DFT (r2SCAN) gives monoclinic In₃Al₂NAs₃Sb [Cm, monoclinic] a mean nearest-neighbour distance of Al of 1.878 Å and a mean nearest-neighbour distance of In of 2.532 Å.